Crystal; Case; Method; Remark; Result
gas-phase dissociative ionization e⁻ + Ta(NtBu)Cl3 → TaCl3 + NtBu⁺ (rearranged) + 2 e⁻; -; B2GP-PLYP-D3(BJ)//ωB97X-D3(BJ); "not checked against measurements; a ground state's spin is unsure"; thermochemical threshold energy at 0 K 12.65 eV
gaseous SiH2; name: silylene; ωB97M-V//ωB97X-D3(BJ); -; "vertical ionization energy 9.44 eV; adiabatic ionization energy 9.05 eV; adiabatic electron affinity 0.98 eV"
low-density a-InGaZnO4 (ρ = 4.75 g/cm³); "Ga atom (neighbours O at 1.81, 1.86, 1.86 and 1.88 Å; nearest metal Ga at 3.12 Å), no defects, quench #1"; LAK ΔSCF on r2SCAN geometries; "not checked against measurements; a learned potential made the glass"; core-level Ga 2p binding-energy shift (relative to its element's mean in the defect-free film) 0.00 eV
Ge-terminated Si(001)-(2×1), clean apart from the reaction site, with Ge as the top atomic layer; "reaction BH* → B* + H* (decomposition of an adsorbed fragment; the group's H moves to a surface Ge atom that is two bonds from its site) bridging the two atoms of one dimer (Ge and Ge), surface cell area 2.36 nm²"; HSE06-D3(BJ)//r2SCAN+rVV10; r2SCAN+rVV10 missed its lab check on barriers; activation barrier 1.72 eV
NH* dissociation to H* and N* on the Co(0001) surface; -; RPBE//rev-vdW-DF2; -; activation barrier from the adsorbed reactant 1.30 eV
first transition state in the aqueous oxidation of the Si-Si bond of Si(SiH3)(SnH3)(OH)-SiH3 (a cluster model of SiGeSn) by HO2⁻; "3 further explicit waters, etchant at 1 mol/L, multistep oxidation; at this point: Si-O forms"; ωB97M-V/SMD//B3LYP-D4; -; "Si-Si Wiberg bond order (bond to the leaving group) 0.96; intrinsic atomic orbital charge on the central Si 0.45 e; intrinsic atomic orbital charge on the leaving Si 0.38 e"
clean (100) surface of TiN; "reaction [C5H4N]* + RuCp2 → C5H5* + [C5H4N]Ru(C5H5)* (RuCp2 = bis(cyclopentadienyl)ruthenium) at a full inhibitor layer of pyridine (bound by pyridine → C5H4N* + ½ H2; 4.5 per nm²), 1.78 nm² surface unit cell, gas-phase pressure of 10 Pa"; transition-state theory on optB88-vdW//r2SCAN+rVV10; "not checked against measurements; from a constrained structure, not a true saddle; with estimated vibrations"; log10 of the rate constant of the reaction from the adsorbed state in s⁻¹ (250 °C) -45.7
Ba-doped polar orthorhombic HfO2 (Pca2₁) with Ba on 3.12% of cation sites and charge-compensating vacancies on 1.56% of O sites; (001) film with εxx = εyy = +1% in the film plane, one Hf31BaO63 SQS supercell, homogeneous reversal via space group Pbcm, O atoms traversing the cation planes; r2SCAN+rVV10; -; "volume per cation site (at the transition state) 33.05 Å³; calculated band gap (at the transition state) 3.87 eV"
otherwise H-covered GaN(0001); reaction NH2* + H* → NH3(g) (recombinative desorption) at two neighbouring top atoms (Al-NH2 and Ga-H), H on three top atoms in four, 1.05 nm² cell; transition-state theory on rev-vdW-DF2//r2SCAN+rVV10; "r2SCAN+rVV10 missed its lab check on barriers; the products lie above the transition state"; "log10 of the rate constant of crossing the barrier in s⁻¹ (700 °C) 6.5; log10 of the rate constant of crossing the barrier in s⁻¹ (900 °C) 7.6; log10 of the rate constant of crossing the barrier in s⁻¹ (1100 °C) 8.3"
4H-silicon carbide; substitutional Ir on the Si site (Ir_Si), ground-state configuration in each charge state; hybrid DFT (HSE06); not checked against measurements; "change in formation energy at a hydrostatic volume change of -1.5% (charge 0) 131 meV; change in formation energy at a hydrostatic volume change of +1.5% (charge 0) -125 meV; change in formation energy at -2% biaxial strain in the (001) plane (charge 0) 192 meV; change in formation energy at +2% biaxial strain in the (001) plane (charge 0) -189 meV; change in formation energy at -1% strain under uniaxial stress along [100] in the most favourable orientation (charge 0) 35 meV; change in formation energy at +1% strain under uniaxial stress along [100] in the most favourable orientation (charge 0) -40 meV"
HF-induced B–O bond rupture in aqueous solution for the borosilicate glass model B(OH)F-OSi(OH)3; 3 additional explicit waters, etchant concentration 1 mol/L, associative mechanism, alternative to the lowest-energy path located; DLPNO-CCSD(T)/CBS//B3LYP-D4 plus ωB97M-V/SMD solvation; this method missed its lab check; Gibbs energy barrier at 25 °C (largest rise from the reactants or any minimum reached first) 53.3 kJ/mol
CH2* on Al/Sc-terminated Al3Sc(111); -; rev-vdW-DF2; -; "net Bader charge on the adsorbate -1.40 e; work function change on adsorption (one adsorbate per 1.16 nm²) -0.16 eV; highest harmonic wavenumber of the adsorbate 3019 cm-1"
H-passivated Ge(111); "reaction BCl3(g) + H* → BCl2* + HCl(g) (exchange with a surface group; the two bonds swap partners) at a surface Ge atom, surface cell area 1.25 nm²"; ωB97M-V//r2SCAN+rVV10; not checked against measurements; "adsorption energy before reaction (negative if bound) -0.12 eV; reaction energy (from the separated reactants to the separated products) 0.49 eV; reaction energy (from the separated reactants to the adsorbed products, before desorption) 0.33 eV; desorption energy of the gaseous product 0.16 eV"
aqueous cleavage of the Al-F bond of AlF2(H2O)3-F by F⁻; extra explicit waters: 3, etchant: 1 M, path: new group binds to the metal first; B3LYP-D4/C-PCM; "this method missed its lab check; ωB97M-V's barriers on metals are below measured ones"; Gibbs energy rise at 25 °C (between the two points that set ωB97M-V's barrier) 47.5 kJ/mol
interstitially incorporated Cu in amorphous Y2Si2O7; +1 charge state, average over supercells; r2SCAN+rVV10 on r2SCAN geometries; "not checked against measurements; a learned potential made the glass"; barrier to migrate 10 Å from its lowest site 1.54 eV
unsupported 6-cation-layer (010) slab cleaved from ferroelectric o-ZrO2 (Pca21); polar axis [001], H2O-covered surfaces (3 H2O/27 Å² each); HSE06 on r2SCAN+rVV10 geometries; "not checked against measurements; some molecules are loosely bound and turn easily; sensitive to the arrangement of H"; "magnitude of the difference between its faces' vacuum levels 0.01 eV; change in ionisation energy from the bare film (from the bulk band edge, mean of both faces) -1.24 eV"